Relaxed structures from a DFT study of interstitial O near the interface of amorphous Al2O3 on amorphous In3GaZn2O8

They can include metastable forms and reference structures, such as a clean host or a free molecule. Learned potentials proposed many of the starting structures, and made any amorphous part.

A periodic cell (Al52Ga10In30O159Zn20, net moment 2 μB), relaxed in r2SCAN:
271
Lattice="11 0 0 0 11 0 0 0 26.1985" pbc="T T T"
O 0.367 10.133 0.203
In 8.303 3.497 0.305
O 7.516 9.441 0.257
In 2.517 3.756 0.595
O 5.566 7.106 0.615
Zn 6.88 0.199 0.83
Zn 3.538 0.387 0.763
O 9.257 5.181 0.982
Ga 5.721 5.211 1.054
In 3.489 7.447 1.095
In 9.378 9.141 1.127
O 5.929 3.162 1.156
O 1.34 7.771 1.188
O 3.836 5.21 1.411
In 0.106 6.061 1.445
Zn 0.026 2.512 1.59
O 9.162 2.269 1.72
O 3.256 9.711 1.711
O 3.258 2.081 1.899
Zn 1.318 9.741 1.97
O 1.019 4.041 2.299
O 9.409 7.503 2.44
O 5.825 0.111 2.455
O 0.838 0.847 2.564
O 8.823 10.562 2.585
Zn 8.453 5.72 2.669
In 5.286 2.127 2.821
O 6.527 5.606 2.751
O 3.965 7.28 3.161
Zn 4.066 5.186 3.399
Ga 10.315 0.15 3.492
Ga 2.31 1.607 3.462
Zn 8.836 2.764 3.532
In 4.294 9.537 3.515
O 0.548 6.571 3.648
O 0.194 9.475 3.642
O 7.128 1.992 3.951
O 9.419 4.538 4.026
O 3.595 0.485 4.236
O 4.665 3.548 4.228
Ga 10.135 7.754 4.163
O 6.121 8.964 4.243
In 7.252 10.728 4.174
Zn 2.312 7.177 4.26
In 0.614 4.509 4.363
In 6.372 6.902 4.518
O 9.995 1.523 4.626
O 2.634 5.347 4.832
O 1.741 2.635 4.885
O 8.472 7.168 5.032
O 2.932 8.815 5.135
Zn 1.119 9.465 5.394
O 8.79 10.172 5.618
In 6.315 2.903 5.653
O 6.799 5.008 5.676
O 6.358 0.529 6.026
Zn 4.323 0.553 6.024
O 10.765 8.116 5.958
In 8.905 5.04 6.059
In 3.162 3.925 6.162
O 5.193 7.01 6.275
O 0.05 4.916 6.371
In 9.112 1.062 6.488
Zn 1.16 1.636 6.49
O 4.511 2.409 6.632
O 8.143 2.991 6.776
O 1.189 10.72 6.812
In 8.766 8.444 6.893
In 3.913 8.387 7.01
Zn 5.853 5.536 7.316
Zn 0.237 6.623 7.29
O 10.623 1.914 7.557
O 4.29 10.385 7.605
O 2.098 2.894 7.705
O 9.19 6.463 7.657
O 1.808 7.961 7.688
O 4.137 4.768 8.049
In 6.408 10.787 8.064
O 7.157 8.79 8.204
Ga 0.894 9.6 8.213
O 8.341 0.599 8.408
In 3.974 2.565 8.699
O 10.147 9.282 8.818
O 5.937 1.754 8.932
In 7.792 2.795 8.896
O 6.801 4.802 8.901
In 0.358 3.118 9.034
O 4.127 8.096 9.153
Zn 8.543 5.65 9.294
O 0.498 6.781 9.481
Zn 2.352 7.408 9.509
O 9.465 3.924 9.723
O 1.711 9.74 9.867
In 3.86 10.131 9.875
O 3.204 1.121 9.998
In 4.835 5.211 9.999
In 9.337 0.084 10.153
O 5.961 10.295 10.241
Ga 10.291 8.043 10.327
In 6.784 8.322 10.284
O 10.816 1.493 10.443
O 1.806 3.737 10.38
O 8.595 7.222 10.469
Zn 1.442 0.525 10.695
O 4.607 3.281 10.705
Zn 5.991 1.6 10.922
O 7.999 1.684 10.889
O 3.059 6.403 10.975
O 5.872 6.585 11.023
O 9.975 9.541 11.535
Ga 3.004 2.777 11.566
O 10.901 6.811 11.725
In 1.408 5.299 11.752
In 9.4 2.906 11.861
O 3.719 9.542 12.017
Zn 8.932 6.203 12.232
In 4.481 7.498 12.245
O 2.102 1.35 12.349
O 6.315 8.645 12.539
O 10.913 4.123 12.624
O 8.123 4.522 12.556
O 5.296 1.283 12.683
O 2.898 4.184 12.802
Zn 5.49 10.39 12.787
O 10.039 1.378 13.305
Ga 10.031 8.979 13.324
O 8.805 7.601 13.566
Ga 0.853 1.382 13.658
In 2.472 9.387 13.662
O 0.668 8.259 13.872
O 3.468 7.488 13.996
O 5.715 3.974 14.135
Ga 5.887 2.13 14.182
Al 7.587 4.252 14.227
Zn 3.896 4.63 14.282
Al 0.061 4.191 14.359
O 7.704 2.445 14.47
In 7.14 8.466 14.511
O 6.314 10.395 14.634
O 1.306 10.857 14.56
O 1.205 5.44 14.774
O 9.451 9.938 14.829
O 0.898 2.748 14.852
O 9.459 4.531 15.028
In 9.131 1.083 15.223
Al 0.778 7.084 15.188
O 7.291 5.703 15.347
O 3.143 9.41 15.699
O 5.219 1.59 15.877
O 4.025 5.767 15.873
Al 3.696 7.659 15.88
O 5.632 7.669 15.899
Al 8.958 5.945 16.015
O 10.198 7.23 15.99
Al 6.102 0.057 16.232
O 2.936 3.51 16.319
Al 9.74 8.963 16.326
Al 1.832 10.469 16.267
Al 5.758 5.832 16.37
O 1.994 7.084 16.429
Al 2.252 5.209 16.526
Al 1.211 2.592 16.625
O 8.049 8.482 16.597
O 7.775 0.391 16.764
O 10.331 1.993 16.776
O 2.056 1.077 16.887
Al 4.474 2.864 16.939
O 0.288 9.691 16.943
O 0.519 4.252 17.124
O 5.703 4.163 17.195
O 5.486 9.863 17.375
Al 9.736 3.529 17.473
Al 6.51 8.278 17.466
O 8.843 5.11 17.567
O 7.985 2.843 17.874
O 6.603 6.399 17.946
O 3.969 7.749 17.884
Al 7.217 4.42 18.123
O 2.584 10.201 18.23
Al 7.882 1.176 18.344
O 2.485 5.292 18.335
O 4.186 1.986 18.43
Al 4.109 9.406 18.365
Al 2.518 1.08 18.713
Al 0.822 9.585 18.681
O 1.388 2.533 18.761
Al 2.695 6.947 18.827
Al 1.089 4.368 19.036
O 6.45 0.569 19.206
O 1.309 7.967 19.17
O 6.803 8.554 19.232
O 10.13 3.45 19.269
O 10.133 9.07 19.284
O 9.294 0.833 19.373
Al 10.849 1.817 19.536
O 0.004 5.715 19.507
O 0.778 0.184 19.562
Al 7.184 6.819 19.667
Al 5.04 1.526 19.943
O 7.45 4.732 19.88
Al 10.645 7.416 19.92
Al 9.39 5.024 20.007
O 8.889 6.801 20.04
O 4.517 9.377 20.157
Al 6.362 9.982 20.316
Al 9.447 10.316 20.285
O 3.333 0.867 20.399
O 3.417 6.773 20.46
O 1.85 4.271 20.832
O 5.858 2.842 20.928
O 5.906 6.407 20.855
O 7.948 10.181 21.112
O 0.419 1.893 21.271
Al 6.08 4.657 21.288
Al 4.78 7.764 21.256
O 5.532 0.365 21.427
Al 0.923 0.181 21.469
Al 3.763 10.476 21.504
Al 2.924 5.492 21.551
O 0.104 7.435 21.643
O 2.051 9.821 21.564
O 9.726 4.68 21.733
O 10.388 10.389 21.755
O 6.132 8.763 21.969
Al 1.375 3.091 22.055
O 4.334 4.58 22.169
Al 6.397 1.719 22.254
Al 1.674 8.142 22.387
Al 0.119 5.761 22.544
O 3.604 8.246 22.569
O 8.094 2.136 22.694
O 1.903 6.301 22.733
Al 7.538 9.48 22.675
O 7.124 4.773 22.809
Al 8.683 3.867 22.903
O 2.764 2.393 22.959
O 0.675 4.061 23.29
O 3.926 10.882 23.331
O 0.973 0.417 23.451
Al 4.106 3.417 23.497
O 8.98 8.849 23.491
Al 10.449 9.977 23.453
O 5.546 2.376 23.677
O 7.008 10.953 23.658
Al 2.609 0.877 23.883
O 0.738 8.789 23.879
O 10.144 5.958 24.006
O 4.992 6.378 24.09
Al 8.315 1.192 24.233
Al 6.54 5.699 24.232
Al 4.104 7.835 24.198
Al 5.348 10.724 24.382
O 9.264 3.518 24.549
Al 9.289 7.367 24.492
O 9.775 0.279 24.576
O 7.567 7.048 24.832
O 5.346 9.02 24.821
Al 10.957 4.117 24.889
O 3.977 3.398 25.276
O 2.792 8.018 25.349
Al 0.459 0.714 25.36
O 2.286 0.778 25.569
Al 5.643 2.578 25.598
O 6.563 4.542 25.573
O 7.415 1.742 25.656
Al 1.002 8.443 25.653
O 5.138 0.734 25.831
O 0.33 2.464 25.817
Al 6.534 8.147 25.818
O 10.231 7.85 25.89
O 1.034 5.039 25.977

A periodic cell (Al52Ga10In30O159Zn20, charge -2), relaxed in r2SCAN:
271
Lattice="11 0 0 0 11 0 0 0 26.1985" pbc="T T T"
O 0.395 10.121 0.202
In 8.299 3.497 0.318
O 7.539 9.435 0.255
In 2.525 3.74 0.612
O 5.567 7.103 0.603
Zn 6.927 0.206 0.83
Zn 3.558 0.369 0.77
O 9.266 5.176 0.977
O 5.932 3.15 1.148
Ga 5.729 5.206 1.056
In 3.493 7.438 1.102
In 9.399 9.124 1.144
O 1.346 7.755 1.175
O 3.844 5.202 1.403
In 0.123 6.037 1.467
Zn 0.033 2.454 1.625
O 9.16 2.253 1.704
O 3.268 9.695 1.713
O 3.256 2.064 1.887
Zn 1.33 9.727 1.997
O 1.023 4.004 2.299
O 5.853 0.097 2.427
O 9.465 7.476 2.43
O 0.851 0.806 2.6
O 8.86 10.546 2.59
O 6.551 5.608 2.729
Zn 8.477 5.713 2.688
In 5.291 2.099 2.817
O 3.983 7.26 3.153
Zn 4.095 5.184 3.408
Ga 2.325 1.598 3.473
Zn 8.853 2.743 3.529
In 4.314 9.525 3.521
Ga 10.331 0.084 3.579
O 0.592 6.542 3.635
O 0.232 9.431 3.67
O 7.137 1.983 3.929
O 9.442 4.518 4.019
O 3.668 0.515 4.206
O 4.691 3.539 4.195
Ga 10.177 7.717 4.18
O 6.155 8.958 4.213
In 7.276 10.726 4.183
Zn 2.35 7.165 4.302
In 0.635 4.492 4.382
In 6.406 6.898 4.528
O 10 1.522 4.619
O 2.659 5.326 4.827
O 1.758 2.627 4.887
O 8.5 7.156 4.991
O 2.98 8.829 5.108
Zn 1.159 9.38 5.477
In 6.321 2.91 5.634
O 8.857 10.175 5.576
O 6.817 5.008 5.65
O 6.406 0.547 6.025
Zn 4.355 0.568 6.02
O 10.794 8.038 5.971
In 8.927 5.024 6.065
In 3.149 3.943 6.211
O 5.176 6.972 6.237
O 0.073 4.925 6.375
In 9.121 1.061 6.501
Zn 1.171 1.621 6.505
O 4.525 2.427 6.626
O 8.12 2.989 6.772
O 1.115 10.72 6.818
In 8.84 8.444 6.908
In 3.973 8.381 7.044
Zn 5.864 5.524 7.309
Zn 0.255 6.57 7.442
O 10.597 2.034 7.478
O 9.127 6.431 7.636
O 1.924 8.041 7.644
O 4.329 10.392 7.564
O 2.11 2.879 7.719
O 4.123 4.782 8.033
O 7.159 8.803 8.105
In 6.425 10.802 8.075
Ga 0.918 9.572 8.228
O 8.364 0.599 8.429
In 3.973 2.555 8.712
O 10.16 9.221 8.782
In 7.791 2.796 8.898
O 6.757 4.789 8.902
O 5.936 1.772 8.96
In 0.332 3.129 9.006
O 4.373 8.109 9.182
Zn 8.497 5.643 9.284
O 0.476 6.702 9.478
Zn 2.358 7.504 9.51
O 9.441 3.931 9.73
O 3.204 1.031 9.866
O 1.732 9.696 9.891
In 3.897 10.096 9.867
In 4.733 5.263 9.995
In 6.634 8.24 10.123
In 9.307 0.06 10.215
O 6.013 10.294 10.249
O 1.718 3.872 10.338
Ga 10.268 7.948 10.311
O 10.821 1.471 10.392
O 8.503 7.216 10.433
Zn 1.486 0.561 10.632
O 4.487 3.315 10.717
Zn 5.968 1.638 10.934
O 7.992 1.707 10.9
O 3.046 6.473 10.98
O 5.881 6.504 11.088
In 1.194 5.557 11.539
O 9.903 9.506 11.514
Ga 2.857 3.035 11.612
In 9.403 2.953 11.834
O 10.7 7.046 11.969
O 3.718 9.546 12.031
Zn 8.77 6.23 12.214
O 2.093 1.489 12.274
In 4.478 7.488 12.256
O 10.907 4.219 12.559
O 8.073 4.497 12.554
O 6.297 8.624 12.559
O 5.318 1.27 12.683
Zn 5.525 10.382 12.722
O 2.745 4.419 12.806
Ga 10.089 8.662 13.209
O 10.052 1.429 13.272
Ga 0.865 1.417 13.603
O 8.737 7.463 13.731
In 2.497 9.382 13.686
O 3.501 7.496 14.042
O 5.679 3.958 14.134
O 0.717 8.317 14.08
Ga 5.871 2.113 14.188
Al 7.573 4.227 14.228
Zn 3.906 4.745 14.186
Al 0.102 4.254 14.29
O 7.686 2.431 14.497
In 7.155 8.543 14.508
O 1.398 10.937 14.534
O 6.304 10.444 14.632
O 9.445 9.872 14.727
O 0.916 2.792 14.795
O 1.211 5.456 14.908
O 9.492 4.543 14.988
In 9.13 1.023 15.155
Al 0.807 7.098 15.328
O 7.278 5.626 15.388
O 3.139 9.412 15.745
O 5.212 1.594 15.897
O 4.034 5.756 15.883
Al 3.728 7.664 15.903
O 5.652 7.665 15.912
Al 8.966 5.938 15.971
O 10.207 7.223 16.078
Al 6.109 0.071 16.239
Al 1.82 10.493 16.246
O 2.925 3.483 16.344
Al 9.739 8.972 16.256
Al 5.763 5.823 16.381
Al 2.283 5.182 16.536
Al 1.198 2.592 16.557
O 2.042 7.08 16.552
O 8.052 8.528 16.607
O 10.328 1.986 16.715
O 7.787 0.39 16.756
O 2.021 1.084 16.915
Al 4.471 2.868 16.948
O 0.281 9.712 16.929
O 0.526 4.206 17.171
O 5.692 4.162 17.234
O 5.495 9.875 17.382
Al 9.747 3.51 17.456
O 8.861 5.096 17.544
Al 6.523 8.283 17.464
O 7.988 2.837 17.872
O 4.018 7.754 17.91
O 6.626 6.397 17.951
Al 7.236 4.421 18.109
Al 7.898 1.171 18.331
O 2.584 10.214 18.261
O 4.187 1.977 18.439
O 2.511 5.261 18.355
Al 4.112 9.419 18.36
Al 2.516 1.089 18.726
Al 0.815 9.588 18.67
O 1.396 2.518 18.849
Al 2.686 6.946 18.772
Al 1.102 4.346 19.033
O 6.464 0.572 19.207
O 1.31 7.97 19.161
O 6.813 8.552 19.237
O 10.114 3.432 19.271
O 10.139 9.063 19.296
O 9.299 0.83 19.376
O 0.017 5.701 19.501
O 0.76 0.168 19.593
Al 10.852 1.817 19.568
Al 7.197 6.815 19.66
Al 5.05 1.525 19.944
O 7.46 4.728 19.876
Al 10.657 7.406 19.91
Al 9.402 5.01 19.994
O 8.901 6.79 20.04
O 4.528 9.386 20.158
Al 6.374 9.985 20.308
Al 9.465 10.315 20.286
O 3.34 0.872 20.418
O 3.407 6.783 20.442
O 5.912 6.406 20.848
O 5.869 2.842 20.93
O 1.843 4.275 20.854
O 7.959 10.18 21.11
Al 4.781 7.765 21.234
O 0.406 1.882 21.311
Al 6.094 4.657 21.278
O 5.548 0.367 21.427
Al 0.926 0.17 21.482
Al 2.928 5.5 21.538
Al 3.772 10.476 21.503
O 0.12 7.423 21.635
O 2.062 9.816 21.576
O 9.745 4.666 21.723
O 10.39 10.382 21.771
O 6.138 8.761 21.967
Al 1.377 3.088 22.066
O 4.34 4.582 22.158
Al 6.411 1.72 22.254
Al 1.685 8.133 22.383
Al 0.126 5.752 22.546
O 3.616 8.235 22.566
O 8.107 2.143 22.691
O 1.912 6.293 22.741
Al 7.542 9.483 22.669
O 7.138 4.777 22.806
Al 8.703 3.877 22.907
O 2.772 2.392 22.965
O 0.677 4.051 23.308
O 3.942 10.879 23.329
O 0.99 0.404 23.465
Al 4.114 3.424 23.493
O 8.978 8.846 23.489
Al 10.451 9.962 23.464
O 5.556 2.383 23.672
O 7.022 10.96 23.653
Al 2.626 0.874 23.887
O 0.745 8.777 23.876
O 10.113 5.954 23.978
O 4.996 6.366 24.085
Al 8.339 1.207 24.232
Al 6.547 5.697 24.232
Al 4.117 7.829 24.195
Al 5.365 10.721 24.379
Al 9.287 7.365 24.489
O 9.787 0.272 24.58
O 9.276 3.489 24.552
O 7.567 7.047 24.833
O 5.363 9.017 24.812
Al 10.975 4.061 24.914
O 3.981 3.396 25.271
O 2.806 8.017 25.345
Al 0.482 0.69 25.366
O 2.309 0.769 25.571
Al 5.645 2.571 25.596
O 6.572 4.539 25.568
O 7.424 1.738 25.651
Al 1.012 8.435 25.654
O 5.146 0.731 25.82
O 0.342 2.434 25.832
Al 6.545 8.149 25.824
O 10.235 7.858 25.874
O 1.036 5.017 25.98

A periodic cell (Al52Ga10In30O159Zn20, charge -2), relaxed in r2SCAN:
271
Lattice="11 0 0 0 11 0 0 0 26.1985" pbc="T T T"
O 0.356 10.066 0.219
O 7.548 9.457 0.255
In 8.245 3.506 0.403
In 2.541 3.743 0.645
O 5.553 7.15 0.63
Zn 6.947 0.231 0.809
Zn 3.581 0.347 0.773
O 9.23 5.174 1.014
Ga 5.729 5.25 1.056
In 3.476 7.448 1.109
In 9.403 9.098 1.117
O 5.949 3.167 1.155
O 1.326 7.72 1.164
O 3.848 5.215 1.408
In 0.101 6.01 1.461
O 9.176 2.234 1.718
Zn 0.049 2.407 1.667
O 3.261 9.679 1.727
O 3.263 2.046 1.89
Zn 1.325 9.697 2.006
O 1.025 3.986 2.3
O 5.867 0.096 2.412
O 9.482 7.471 2.423
O 0.864 0.772 2.62
O 8.879 10.514 2.597
O 6.542 5.622 2.739
Zn 8.473 5.726 2.735
In 5.303 2.093 2.813
O 3.975 7.257 3.161
Zn 4.119 5.187 3.42
Ga 2.34 1.575 3.483
Zn 8.874 2.724 3.547
In 4.314 9.509 3.532
Ga 10.334 0.047 3.604
O 0.596 6.524 3.636
O 0.25 9.403 3.688
O 7.149 1.976 3.928
O 9.452 4.502 4.032
O 3.687 0.501 4.212
O 4.703 3.53 4.19
Ga 10.192 7.709 4.18
O 6.158 8.956 4.221
In 7.286 10.719 4.172
Zn 2.35 7.154 4.312
In 0.646 4.483 4.389
In 6.411 6.9 4.546
O 10.018 1.502 4.628
O 2.67 5.315 4.832
O 1.769 2.615 4.888
O 8.511 7.14 4.977
O 2.986 8.817 5.122
Zn 1.168 9.362 5.501
In 6.328 2.905 5.632
O 8.872 10.164 5.571
O 6.824 5.004 5.655
O 6.425 0.54 6.027
Zn 4.374 0.561 6.025
O 10.798 8.021 5.979
In 8.937 5.008 6.075
In 3.152 3.936 6.222
O 5.181 6.964 6.249
O 0.085 4.917 6.383
In 9.127 1.05 6.508
Zn 1.171 1.616 6.509
O 4.534 2.422 6.627
O 8.123 2.981 6.774
O 1.102 10.716 6.827
In 8.851 8.437 6.914
In 3.979 8.375 7.057
Zn 5.872 5.514 7.317
O 10.596 2.048 7.474
Zn 0.259 6.561 7.451
O 9.125 6.421 7.637
O 4.34 10.387 7.568
O 2.117 2.867 7.726
O 1.93 8.043 7.652
O 4.128 4.775 8.039
O 7.167 8.794 8.107
In 6.435 10.794 8.08
Ga 0.921 9.568 8.241
O 8.373 0.593 8.435
In 3.983 2.545 8.715
O 10.162 9.213 8.787
In 7.797 2.79 8.903
O 6.761 4.78 8.909
O 5.945 1.763 8.964
In 0.337 3.122 9.014
O 4.379 8.103 9.19
Zn 8.501 5.637 9.291
O 0.478 6.698 9.479
Zn 2.357 7.503 9.521
O 9.444 3.925 9.739
O 3.211 1.022 9.868
O 1.739 9.688 9.901
In 3.907 10.089 9.876
In 4.731 5.259 10.003
In 6.639 8.234 10.13
In 9.309 0.057 10.227
O 1.719 3.87 10.348
Ga 10.271 7.941 10.317
O 6.024 10.288 10.251
O 10.829 1.462 10.39
O 8.507 7.209 10.439
Zn 1.494 0.554 10.637
O 4.492 3.308 10.717
Zn 5.973 1.631 10.939
O 7.996 1.705 10.907
O 3.049 6.47 10.986
O 5.882 6.499 11.094
O 9.903 9.501 11.519
Ga 2.864 3.03 11.615
In 1.202 5.551 11.558
In 9.4 2.955 11.847
O 10.706 7.041 11.972
O 3.728 9.543 12.034
Zn 8.779 6.228 12.224
O 2.1 1.484 12.275
In 4.483 7.481 12.268
O 10.901 4.223 12.573
O 8.078 4.499 12.572
O 6.303 8.62 12.564
O 5.321 1.266 12.686
Zn 5.53 10.377 12.73
O 2.757 4.414 12.807
Ga 10.091 8.665 13.216
O 10.059 1.427 13.272
Ga 0.872 1.419 13.605
O 8.743 7.462 13.737
In 2.505 9.389 13.69
O 3.499 7.504 14.046
O 5.679 3.949 14.145
O 0.722 8.325 14.076
Ga 5.876 2.105 14.194
Al 7.565 4.224 14.242
Zn 3.895 4.716 14.215
Al 0.104 4.256 14.303
O 7.692 2.427 14.495
In 7.16 8.544 14.515
O 1.407 10.943 14.538
O 6.309 10.447 14.637
O 9.447 9.872 14.731
O 0.933 2.798 14.789
O 1.217 5.466 14.893
O 9.5 4.531 15.028
In 9.139 1.023 15.157
Al 0.812 7.104 15.322
O 7.282 5.628 15.396
O 3.148 9.417 15.749
O 5.219 1.595 15.905
O 4.036 5.765 15.887
Al 3.728 7.668 15.908
O 5.654 7.671 15.916
Al 8.967 5.951 15.983
O 10.214 7.231 16.077
Al 6.116 0.073 16.247
O 2.941 3.495 16.331
Al 9.746 8.979 16.263
Al 1.833 10.502 16.252
Al 5.763 5.832 16.386
Al 2.282 5.19 16.542
O 2.042 7.085 16.55
Al 1.214 2.599 16.552
O 8.059 8.525 16.611
O 10.344 1.992 16.701
O 7.798 0.391 16.756
O 2.043 1.097 16.912
O 0.289 9.723 16.926
Al 4.48 2.874 16.953
O 0.546 4.218 17.15
O 5.696 4.171 17.234
Al 9.755 3.525 17.421
O 5.5 9.876 17.387
Al 6.527 8.286 17.47
O 8.869 5.115 17.563
O 7.998 2.852 17.845
O 4.014 7.756 17.917
O 6.624 6.406 17.953
Al 7.238 4.431 18.109
Al 7.903 1.19 18.324
O 2.591 10.227 18.259
O 2.517 5.266 18.361
Al 4.112 9.422 18.361
O 4.197 1.999 18.451
Al 2.531 1.106 18.727
Al 0.821 9.601 18.667
O 1.407 2.53 18.842
Al 2.687 6.949 18.79
Al 1.098 4.354 19.029
O 6.466 0.596 19.192
O 10.133 3.443 19.232
O 1.316 7.987 19.165
O 6.809 8.559 19.242
O 10.138 9.076 19.28
O 9.305 0.846 19.364
O 0.022 5.724 19.463
O 0.763 0.179 19.586
Al 10.857 1.83 19.558
Al 7.192 6.821 19.668
O 7.456 4.74 19.873
Al 9.406 5.02 19.941
Al 10.653 7.419 19.895
Al 5.064 1.554 19.963
O 8.902 6.799 20.024
O 4.524 9.397 20.158
Al 6.369 10.006 20.296
Al 9.462 10.329 20.272
O 3.335 0.897 20.422
O 3.394 6.79 20.463
O 1.824 4.293 20.874
O 5.908 6.417 20.86
O 5.88 2.854 20.965
O 7.955 10.204 21.092
Al 4.778 7.779 21.247
O 0.408 1.887 21.303
Al 6.109 4.663 21.299
O 5.551 0.388 21.409
Al 0.928 0.176 21.471
Al 3.778 10.503 21.491
O 9.79 4.646 21.645
Al 2.912 5.512 21.567
O 0.108 7.436 21.624
O 2.068 9.826 21.573
O 10.388 10.39 21.757
O 6.127 8.793 21.981
Al 1.351 3.1 22.076
O 4.33 4.6 22.184
Al 6.463 1.71 22.296
Al 1.67 8.141 22.378
Al 0.075 5.756 22.518
O 3.596 8.225 22.574
O 8.133 2.267 22.689
Al 7.521 9.56 22.67
O 7.149 4.846 22.827
O 1.859 6.287 22.763
O 2.743 2.412 22.998
Al 8.774 4.052 22.964
O 0.614 4.036 23.333
O 3.951 10.902 23.31
O 0.987 0.403 23.457
Al 4.108 3.428 23.503
O 8.944 8.889 23.492
Al 10.424 9.983 23.451
O 7.011 0.069 23.599
O 5.554 2.405 23.686
O 9.829 5.894 23.804
Al 2.623 0.864 23.883
O 0.716 8.783 23.869
O 4.962 6.392 24.128
Al 6.52 5.739 24.244
Al 4.108 7.869 24.206
Al 8.479 1.448 24.259
Al 9.22 7.373 24.443
Al 5.381 10.774 24.359
O 9.798 0.305 24.584
O 9.3 3.353 24.594
O 5.352 9.068 24.817
O 7.52 7.093 24.85
Al 0.027 3.856 24.965
O 3.971 3.395 25.289
O 2.787 8.03 25.349
Al 0.501 0.609 25.375
O 2.322 0.651 25.563
Al 5.644 2.58 25.597
O 6.569 4.579 25.583
Al 0.991 8.402 25.639
O 7.426 1.769 25.663
O 5.151 0.752 25.824
O 10.227 7.783 25.822
Al 6.519 8.194 25.837
O 0.405 2.333 25.879
O 0.987 4.951 25.974
